Simulation summary

TiTa2Se4 [C2/m, monoclinic]
functional: r2SCAN
modulus of rigidity (G): 54 GPa
Young's modulus of elasticity: 136 GPa